crystal  space group  theory  result
intermetallic ScSn3  #63  r2SCAN meta-GGA  resistivity times mean free path along worst axis 28.8 ×10⁻¹⁶ Ω m²
intermetallic Zr3MnRh2  #123  r2SCAN meta-GGA  resistivity times mean free path along worst axis 59.6 ×10⁻¹⁶ Ω m²
Pt4Cu3Ga2  C2/m  r2SCAN meta-GGA  resistivity times mean free path along worst axis 24.2 ×10⁻¹⁶ Ω m²
intermetallic Ca2Ag4In3  #164  r2SCAN meta-GGA  resistivity times mean free path along worst axis 25.4 ×10⁻¹⁶ Ω m²
intermetallic CrRuRh2  #25  r2SCAN meta-GGA  resistivity times mean free path along worst axis 14.7 ×10⁻¹⁶ Ω m²
La5Ir2Ag2  Cmce  r2SCAN meta-GGA  resistivity times mean free path along worst axis 30.2 ×10⁻¹⁶ Ω m²
Pt3Ge  Cmcm  r2SCAN meta-GGA  resistivity times mean free path along worst axis 22.0 ×10⁻¹⁶ Ω m²
intermetallic Mo2FeNi  #123  r2SCAN meta-GGA  resistivity times mean free path along worst axis 8.64 ×10⁻¹⁶ Ω m²; spin polarisation of current -11 %
Ta2FeB2 (tantalum iron boride)  #127  r2SCAN meta-GGA  resistivity times mean free path along worst axis 19.3 ×10⁻¹⁶ Ω m²
intermetallic La2Ni3  #64  r2SCAN meta-GGA  resistivity times mean free path along worst axis 18.0 ×10⁻¹⁶ Ω m²
Cs2Mo3As3  P-6m2  r2SCAN+rVV10  resistivity times mean free path along worst axis 205 ×10⁻¹⁶ Ω m²
intermetallic FeNi6Rh  #187  r2SCAN meta-GGA  resistivity times mean free path along worst axis 9.66 ×10⁻¹⁶ Ω m²; spin polarisation of current 64 %